alpha-quartz SiO2 (No. 154) by rigid-ion Morse (force field) => energy relative to the C2221 structure -63.17 meV/atom